DFT results

When cubic perovskite lithium barium fluoride is calculated with DFT-PBEsol, the volume is 12.4 A^3/atom.
When CsCo2NbO6 in Pmn21 is calculated with DFT-r2SCAN, the net magnetization is 0.00 μB/atom.
When NaAu2 in Fd-3m is calculated with DFT-PBE, the DOS(EF) is 0.237 states/eV per atom.
We ran DFT-PBEsol on MnFeCo in I4mm (+1% uniaxial deformation along [100]) and found that its N(E) within ~0.2 eV of EF is 1.130 states/eV per atom, its average band velocity magnitude at EF is 2.695 10⁵ m/s, its maximum spin magnetic moment on a single atom is 2.384 μ_B, its ΔE vs. the undeformed cell is 0.492 meV atom⁻¹ and its tension-positive uniaxial stress is 1.428 GPa.
When cubic potassium antimonide is calculated with DFT-PBEsol, the bulk modulus B is 14 GPa.
When SnSiGe2 in Pmm2 is calculated with GFN1-xTB (tight binding), the volume is 25.5 A^3/atom.
When Nb3AlC2 in P63/mmc is calculated with DFT-PBE, the volume is 13.5 A^3/atom.
When LiLaPCl in R3m is calculated with PBE+D3(BJ), the calculated density is 3.700 g cm⁻³, the average distance from each atom to its closest neighbor is 2.764 angstrom, the lattice parameter a is 4.173 angstrom, the c is 18.95 angstrom and the average of the 6 shortest interatomic distances from the La site is 2.913 angstrom.
We ran DFT-PBE on AgCuAu2Sn2 in Cmcm (+1.2% biaxial strain parallel to (001)) and found that its largest Sn–ligand distance in the first coordination shell is 3.177 angstrom and its strain perpendicular to the (001) plane is -1.403 %.
We ran DFT-PBEsol on CrN (chromium nitride) in I4/mmm (+1% uniaxial deformation along [001]) (remark: doubtful) and found that its N(E) within ~0.4 eV of EF is 0.639 states/eV per atom.
We ran PET-OMat-S (machine-learned potential) on La2CoIn5Ga5 in I-4m2 and found that its G_Hill is 9.66 GPa, its E_Hill is 26.94 GPa, its C11 is 78.71 GPa, its C12 is 34.02 GPa, its C13 is 22.97 GPa and its C33 is 68.37 GPa.
When SnGeSi4 in Imm2 (-0.75% biaxial strain parallel to (001)) is calculated with DFT-PBEsol, the lattice parameter a is 3.962 angstrom, the b is 3.968 angstrom, the c is 17.09 angstrom, the calculated density is 3.755 g cm⁻³, the average distance from each atom to its closest neighbor is 2.413 angstrom and the shortest Sn–neighbor distance in the first coordination shell is 2.540 angstrom.
We ran SevenNet-0+D3(BJ) (machine-learned potential) on KBiSn2O6 in Amm2 (+1% uniaxial deformation along [010]) and found that its ΔE vs. the undeformed cell is 0.770 meV atom⁻¹ and its tension-positive uniaxial stress is 1.778 GPa.
When ordered Cd0.5Zn0.5S in P3m1 (under biaxial strain of +1% in the (0001) plane, other dimensions fixed) is calculated with Stillinger-Weber (force field), the ΔE vs. the undeformed cell is 2.621 meV atom⁻¹ and the mean in-plane stress σ∥ (positive = tensile) is 1.862 GPa.
We ran optB88-vdW on ordered Ge0.5Sn0.5N in R-3m and found that its bulk modulus B is 128 GPa.
We ran DFT-PBE on HfTa3NbC5 in Imm2 (-1.5% biaxial strain parallel to (001)) and found that its volume is 11.2 A^3/atom.